Simulation summary

Q: What does LDA give for TiC on 2.1 nm HfO2 and 0.5 nm SiO2, cap plane with 2 Ta, oxygen plane with 3 vacant, contact plane with 4 vacant, second plane with 4 N?
A: The threshold voltage (Vt) is 0.222 V, the base-10 logarithm of the gate leakage current density is -3.70 A/cm², the channel charge density is 8.33 10¹²/cm², the effective metal work function is 4.42 eV and the work of separation is 11.0 J/m^2.